Cd6Na12Te11 (Cm)
functional: r²SCAN+rVV10
calculated density: 4.35 g/cm^3
energy relative to competing phases: 67 meV/atom
cohesive energy Ec: 2.50 eV/atom

MoAlZnO4(10-14) surface (R3m)
functional: r2SCAN
remark: may be polar
surface energy per unit area: 1.78 J m-2

CuW48Ta15 (Im-3m), non-spin-polarized
functional: r2SCAN
V/N: 16.2 Å^3/atom

NiSnB2O6 (R-3), neutral oxygen vacancy, O-rich limit
functional: r2SCAN
ΔEf: 5.55 eV